First-principles data

HfTi4C4P (I4/mmm), on the lattice of HfZr4C4P | DFT (PBEsol) | average DOS within approximately ±0.2 eV of the Fermi level: 0.250 states/eV per atom
MnGeSe3 (Cmcm) | LDA+U | average DOS within approximately ±0.2 eV of the Fermi level: 0.539 states/eV per atom | spin polarization around the Fermi energy: 25.36 % | maximum spin magnetic moment on a single atom: 4.096 μ_B
WMnAs (P4/nmm) | HSE06 hybrid DFT (remark: not the ground state) | average DOS within approximately ±0.2 eV of the Fermi level: 0.284 states/eV per atom | spin polarization around the Fermi energy: -81.56 % | maximum spin magnetic moment on a single atom: 3.910 μ_B
AgCu4CoSn2 (Pmm2), -2% biaxial strain in the (010) plane | DFT (PBEsol) (remark: doubtful) | average DOS within approximately ±0.2 eV of the Fermi level: 0.570 states/eV per atom | spin polarization around the Fermi energy: -19.44 % | maximum spin magnetic moment on a single atom: 0.512 μ_B | ΔE vs. the undeformed cell: 7.044 meV atom⁻¹
Cu2In2O2SSe (P4mm) | rev-vdW-DF2 | average DOS within approximately ±0.2 eV of the Fermi level: 0.282 states/eV per atom
CoPd4Ni2Ag (P4mm) | DFT (PBEsol) | average DOS within approximately ±0.2 eV of the Fermi level: 1.206 states/eV per atom | spin polarization around the Fermi energy: -69.05 % | maximum spin magnetic moment on a single atom: 2.000 μ_B
Ti5TaSb2 (P-4m2), -2% uniaxial strain along [001] | MS2 (remark: doubtful: the average over energy may be far from the value at the Fermi level itself, and can even change the other way) | average DOS within approximately ±0.2 eV of the Fermi level: 1.504 states/eV per atom
V2B (I4/mcm), at 20 GPa | AM05 | average DOS within approximately ±0.2 eV of the Fermi level: 0.572 states/eV per atom
TiPtSe2Te2 (P-3m1) | rev-vdW-DF2 | average DOS within approximately ±0.2 eV of the Fermi level: 0.338 states/eV per atom
C15 ScAl2 (Fd-3m) | revTPSS | average DOS within approximately ±0.2 eV of the Fermi level: 0.616 states/eV per atom
bcc V, +2.25% uniaxial strain along [111] | HISS | average DOS within approximately ±0.2 eV of the Fermi level: 1.257 states/eV per atom | Fermi-surface average of vF: 5.241 10⁵ m/s | ΔE vs. the undeformed cell: -4.487 meV atom⁻¹ | uniaxial stress (+ tensile, − compressive): -3.519 GPa
Ni2CuPb (Fm-3m) | HSE06 hybrid DFT | average DOS within approximately ±0.2 eV of the Fermi level: 0.390 states/eV per atom | Fermi-surface average of vF: 8.662 10⁵ m/s